Pb2Fe2O5 in Fdd2 by r2SCAN+U -> crystallographic density D_x 6.91 g/cc, E_compound − E_competing phases 91 meV atom⁻¹; vs measured: Pb2Fe2O5 (tetragonal): density 8180 kg/m³, or 8.18 g/cm³
Ba2FeTiO6 in I4/mmm by PBE -> crystallographic density D_x 6.03 g/cc, crystal binding energy relative to isolated atoms 5.75 eV per atom
LiZrIrSn in F-43m by r2SCAN -> formation energy per atom -0.85 eV per atom
Tl4InS3 in I4/m by r2SCAN+rVV10 -> total magnetic moment per atom 0.00 μ_B/atom
LiB3 in R-3m by r2SCAN -> atomic volume 9.0 Å^3/atom
CaBe4CdAs4 in P-3m1 by HSE06 -> calculated E_g^dir 1.97 eV, crystallographic density D_x 4.72 g/cc
Rb3SbTe4 in I-43m by r2SCAN -> total magnetic moment per atom 0.00 μ_B/atom
AuTlAs in P21/c by r2SCAN+rVV10 -> bulk modulus K 43 GPa
CuClF in Pmmn by r2SCAN+rVV10 -> formation energy per atom -1.27 eV per atom
Cs2BiPaO6 in Fm-3m by HSE06 -> calculated bandgap 2.19 eV
Bi2CoFeO6 in P4mm by HSE06 -> total magnetic moment per atom 0.10 μ_B/atom
Cs9Ni8O17 in P-1 by r2SCAN -> crystallographic density D_x 4.22 g/cc, E_compound − E_competing phases 13 meV atom⁻¹, crystal binding energy relative to isolated atoms 4.00 eV per atom